Computed values

transition-state theory on rev-vdW-DF2//r2SCAN+rVV10 gives Hf(NO3)4 adsorbed on a full inhibitor layer of (dimethylamino)trimethylsilane (bound by SiMe3(NMe2) → SiC5H14N* + ½ H2; 2.0 per nm²) on bare tungsten(110) (at a gas pressure of 10 Pa, in a 1.48 nm² simulation cell) (remark: not checked against measurements; the adsorbed precursor is ionized, so this holds only at about one per cell; with estimated vibrations) a lg θ_eq for molecular adsorption at 250 °C, with no reactions considered of -4.5.